According to G0W0@ωB97X-D3(BJ)//ωB97X-D3(BJ), gaseous Cu(nacnac)(OH2) (name: aqua(N,N'-dimethyl-2,4-pentanediiminato)copper) (remark: not checked against measurements) has an E_B of occupied level 25 (numbered from the HOMO, degenerate levels grouped) of 21.8 eV, an E_B of occupied level 26 (numbered from the HOMO, degenerate levels grouped) of 23.1 eV, an E_B of occupied level 27 (numbered from the HOMO, degenerate levels grouped) of 23.6 eV, an E_B of occupied level 28 (numbered from the HOMO, degenerate levels grouped) of 27.2 eV and an E_B of occupied level 29 (numbered from the HOMO, degenerate levels grouped) of 33.5 eV. At the G0W0@ωB97X-D3(BJ)//ωB97X-D3(BJ) level, gaseous MoOCl(NMe2) (name: chloro(dimethylamido)oxomolybdenum) (remark: not checked against measurements; a ground state's spin is unsure) shows an E_B of occupied level 25 (numbered from the HOMO, degenerate levels grouped) of 28.2 eV. At the G0W0@ωB97X-D3(BJ)//ωB97X-D3(BJ) level, gaseous IrCp(CO)(NMe3) (name: carbonyl(cyclopentadienyl)(trimethylamine)iridium) (remark: not checked against measurements) shows an E_B of occupied level 25 (numbered from the HOMO, degenerate levels grouped) of 26.8 eV, an E_B of occupied level 26 (numbered from the HOMO, degenerate levels grouped) of 29.5 eV and an E_B of occupied level 27 (numbered from the HOMO, degenerate levels grouped) of 32.4 eV. At the G0W0@ωB97X-D3(BJ)//ωB97X-D3(BJ) level, gaseous Zn(acac) (name: (acetylacetonato)zinc) (remark: not checked against measurements) shows an E_B of occupied level 25 (numbered from the HOMO, degenerate levels grouped) of 31.5 eV. According to G0W0@ωB97X-D3(BJ)//ωB97X-D3(BJ), gaseous CoCp(CO)(OH2) (name: aqua(carbonyl)(cyclopentadienyl)cobalt) (remark: not checked against measurements; a ground state's spin is unsure) has an E_B of occupied level 25 (numbered from the HOMO, degenerate levels grouped) of 19.8 eV, an E_B of occupied level 26 (numbered from the HOMO, degenerate levels grouped) of 22.0 eV, an E_B of occupied level 27 (numbered from the HOMO, degenerate levels grouped) of 26.4 eV, an E_B of occupied level 28 (numbered from the HOMO, degenerate levels grouped) of 33.4 eV and an E_B of occupied level 29 (numbered from the HOMO, degenerate levels grouped) of 34.2 eV. At the G0W0@ωB97X-D3(BJ)//ωB97X-D3(BJ) level, gaseous Ga(NEt2)2 (name: bis(diethylamido)gallium) (remark: not checked against measurements) shows an E_B of occupied level 25 (numbered from the HOMO, degenerate levels grouped) of 24.2 eV, an E_B of occupied level 26 (numbered from the HOMO, degenerate levels grouped) of 24.2 eV, an E_B of occupied level 27 (numbered from the HOMO, degenerate levels grouped) of 24.3 eV, an E_B of occupied level 28 (numbered from the HOMO, degenerate levels grouped) of 24.3 eV, an E_B of occupied level 29 (numbered from the HOMO, degenerate levels grouped) of 25.1 eV and an E_B of occupied level 30 (numbered from the HOMO, degenerate levels grouped) of 25.2 eV.